tetragonal La2BiSbTe2 (space group P-4m2) was studied in r2SCAN, where its computed highest occupied to lowest unoccupied eigenvalue gap equals 0.000 eV. Ba2SrRuO6 (space group R-3) was studied in PBEsol (remark: not the ground state), where its DOS within ~0.4 eV of EF equals 0.407 states/eV per atom, its near-EF spin polarization equals 68.07 % and its largest atomic spin magnetic moment equals 1.059 μB. In7As4Sb3 (space group R3) was studied in PBEsol, where its elastic stiffness c33 equals 90.88 GPa, its elastic stiffness c44 equals 20.49 GPa, its Poisson's ratio (Hill) equals 0.297 and its Vickers hardness (empirical model) equals 3.510 GPa. A N substitutional on O (N_O) (site 2 of 3) in monoclinic La2WO6 (space group P21/c) (1-in-24 replacement) was studied in HISS, where its computed largest gap near EF equals 3.714 eV, its computed highest occupied to lowest unoccupied eigenvalue gap equals 3.714 eV, its net μ_spin per cell equals 1 μB and its largest atomic spin magnetic moment equals 0.728 μB. A15 Cr3Pt (space group Pm-3n) was studied in LDA, where its DOS within ~0.4 eV of EF equals 1.393 states/eV per atom. Within LDA, the (110) surface of rock-salt ScSe (space group Fm-3m) (9.5 Å film) is found to have a DOS within ~0.2 eV of EF of 0.789 states/eV per atom. The (10-10) surface of Mg3RhCu2 (space group P-3m1) (7.6 Å film) was studied in PET-OMAD-S (machine-learned potential), where its surface formation energy equals 1.21 J m-2. La8SnBi3Te4 (space group R-3m) was studied in TM, where its DOS within ~0.4 eV of EF equals 0.430 states/eV per atom. The (100) surface plane of monoclinic V5Mo7 (space group C2/m) (6.5 Å thick film) was studied in PBEsol, where its surface formation energy equals 3.20 J m-2. A (0001) film of RhPd (about 9 Å thick ({0001} on the underlying hexagonal axes), with Ni for the outermost Pd) was studied in HSE06, where its total magnetic moment per atom equals 1.13 μB/atom. A sheet of orthorhombic WMoS2Se2 (space group Pmc21) (2 monolayers) was studied in r2SCAN+rVV10, where its cleavage energy Ecl equals 0.37 J m-2. Mg6Ir2Ag (space group P-3m1) was studied in HSE12s, where its computed bandgap energy equals 0.00 eV. rhombohedral Li2PbGeCl6 (space group R3) was studied in r2SCAN, where its computed largest gap near EF equals 4.158 eV and its computed highest occupied to lowest unoccupied eigenvalue gap equals 4.158 eV. Within r2SCAN, a Ta substitutional on Nb (Ta_Nb) in tetragonal NbCoAl (space group I4mm) (1-in-9 replacement) is found to have a DOS within ~0.4 eV of EF of 0.635 states/eV per atom, a near-EF spin polarization of -17.22 %, a net μ_spin per cell of 11.4 μB and a largest atomic spin magnetic moment of 1.247 μB. stannite Cu2CdSnS4 (space group I-42m) was studied in rev-vdW-DF2 (remark: doubtful), where its computed largest gap near EF equals 0.269 eV. When it is measured, the band gap is 1.4 eV (tetragonal). rhombohedral BiSbSeTe2 (space group R-3m) was studied in r2SCAN+D3(BJ), where its formation enthalpy equals -0.27 eV atom⁻¹. A sheet of SnPt2O6 (space group C2/m) (1 layer) was studied in rVV10, where its cleavage energy Ecl equals 0.48 J m-2. Within r2SCAN+SOC, a neutral missing Cu atom (V_Cu) in tetragonal Zr3NbCu2 (space group P4/mmm) (24-atom simulation cell, with respect to the elemental phases) is found to have a formation energy E_f of 1.27 eV. The (100) surface of Ta8Mo (space group I4/mmm) (14.7 Å film) was studied in HSE06, where its vacuum work function equals 3.69 eV. A Mg substitutional on Cu (Mg_Cu) (next to 3 Ga and 6 La) in trigonal LaCuGa (space group P31m) (1-in-18 replacement) was studied in r2SCAN+SOC, where its DOS within ~0.4 eV of EF equals 0.551 states/eV per atom. The (100) surface plane of orthorhombic La3Ni2Ge2 (space group Immm) (10.6 Å thick film) was studied in HSE06 (remark: doubtful: it includes the strain energy of another functional's geometry), where its surface formation energy equals 1.11 J m-2. The (110) surface of AgCuIn2Bi2 (space group F222) (7.2 Å film) was studied in LDA, where its vacuum work function equals 4.43 eV. Within r2SCAN+SOC, a neutral As vacancy (site 2 of 3) in In6NAs5 (space group Cm) (36-atom cell, from the pure elements) (remark: doubtful: it includes the strain energy of another functional's geometry) is found to have a formation energy E_f of 2.27 eV. Co5Cu2Al7 (space group P4/mmm) was studied in SevenNet-l3i5 (machine-learned potential), where its formation enthalpy equals -0.54 eV atom⁻¹. monoclinic MgNi2O4 (space group C2/m) was studied in vdW-DF2, where its near-EF spin polarization equals 75.70 % and its largest atomic spin magnetic moment equals 0.799 μB. Within HSE06, MgGaAlSe2STe (space group P1) is found to have an average volume per atom of 26.3 Å^3/atom. The (100) surface plane of tetragonal Al3PAs2 (space group I-4m2) (7.9 Å thick film) was studied in HSE12, where its valence band maximum below the vacuum level equals 6.15 eV. Within r2SCAN, orthorhombic Pt4Se3SO16 (space group Imm2) is found to have a direction-averaged hole mass mh (harmonic mean) of 2.652 m_e. Within LDA, a neutral missing Al atom (V_Al) in hexagonal Ga2AlN2P (space group P63mc) (36-atom simulation cell, with respect to the elemental phases) (remark: doubtful: it includes the strain energy of another functional's geometry) is found to have a formation energy E_f of 4.96 eV. Within r2SCAN, a Cd substitutional on Ga (Cd_Ga) in triclinic MgGa (space group P-1) (1-in-16 replacement) is found to have a DOS within ~0.4 eV of EF of 0.300 states/eV per atom. Within HSE06, triclinic GaSeS (space group P1) is found to have a computed largest gap near EF of 1.842 eV and a computed highest occupied to lowest unoccupied eigenvalue gap of 1.842 eV. The (100) surface plane of orthorhombic Ag3AsS4 (space group Pmn21) (15.5 Å thick film) was studied in MS0 (remark: doubtful: it includes the strain energy of another functional's geometry), where its surface formation energy equals 0.22 J m-2.